DD-PBE0 run on hydrogen interstitial in melt-quenched amorphous InGaZnO4 (3 K/ps), simulation cell of 168 atoms, sample ID 8 (remark: a learned potential made the glass; the activation energy is too high, to judge by measurements) finished: effective long-range hopping barrier with the deepest site as energy zero, charge +1 = 1.24 eV